First-principles data

- Fe14Cu3Al10Si [Pmm2]: r2SCAN meta-GGA density 6.02 g/cm³, energy above competing phases 57 meV/atom, cohesive energy 4.38 eV/atom, states at Fermi level 0.43 per eV per atom
- Ca2Sc2O5 [P-3m1]: r2SCAN+rVV10 volume 12.3 Å³ per atom
- Li4BaAs2 [R-3m]: HSE06+D3 formation energy -1.04 eV per atom
- RbLa3Hf4Ta2Te2O24 [P-3], face: (1 0 4): r2SCAN meta-GGA mean surface energy of the equilibrium shape 0.60 J/m², share of the equilibrium shape on its main form of face 56 %, flatness of the equilibrium shape 3.35, elongation of the equilibrium shape 1, formation energy of a 5 nm particle -2.918 eV per atom, share of the equilibrium shape on {104} 35 %
- Li3Ba3Lu2ScO9 [C2221], (1 1 0) surface plane: r2SCAN+rVV10 semilocal ionisation energy 3.80 eV, semilocal electron affinity 0.58 eV
- BaZn4S5 [P213]: r2SCAN+rVV10 formation energy -1.16 eV per atom
- Li7BiS2 [C2/m]: HSE06 with spin-orbit coupling theoretical band gap 1.71 eV
- Ti2Ir2Au2Al [Immm]: r2SCAN meta-GGA volume 15.3 Å³ per atom
- MgTiRuPt [F-43m], (2 1 0) surface plane: r2SCAN meta-GGA work function 3.89 eV
- Li31GdPO8Cl15 [P4mm]: r2SCAN meta-GGA density 2.29 g/cm³, energy above competing phases 59 meV/atom, cohesive energy 3.72 eV/atom
- Rb3Sc2AlF12 [P-1]: r2SCAN meta-GGA electronic permittivity 2.04, lowest optical vibration at Γ 46 cm⁻¹, highest vibration at Γ, with the longitudinal shift 716 cm⁻¹
- Ir2VO6 [P42/mnm]: r2SCAN meta-GGA density 9.46 g/cm³, energy above competing phases 16 meV/atom, cohesive energy 5.50 eV/atom, states at Fermi level 0.33 per eV per atom
- La2Be2O5 [C2/c]: HSE06 hybrid DFT theoretical least direct gap 5.72 eV
- AcNiF6 [P-1]: r2SCAN+U largest atomic moment 0.92 μB, magnetisation 0.00 T, lead of parallel spins over the best other order -1 meV per magnetic atom
- ordered HfZnGe0.5Si0.5 [I4mm]: r2SCAN meta-GGA theoretical band gap 0.00 eV
- ScTi2N3 [P4/nmm]: r2SCAN meta-GGA shear modulus 185 GPa, Young's modulus 449 GPa